compound, space group, system, method, result
CuAlxSc1−xO2 (x = 0.633), R-3m, random mixed crystal, HSE06, theoretical electronic band gap E_g with SOC included 3.56 eV; theoretical E_g^dir 3.76 eV; theoretical bowing parameter b of the energy gap 0.71 eV
Ti2Te3, P21/m, -, r2SCAN+rVV10, theoretical electronic band gap E_g with SOC included 0.00 eV
CdS1−xTex (x = 0.25), P63mc, random mixed crystal, HSE06, theoretical electronic band gap E_g with SOC included 1.57 eV; theoretical bowing parameter b of the energy gap 1.88 eV; optical bowing coefficient including spin–orbit interaction 2.30 eV
CuAl0.125In0.875S2, I-42d, random alloy, HSE06, theoretical electronic band gap E_g with SOC included 1.36 eV; theoretical bowing parameter b of the energy gap 0.61 eV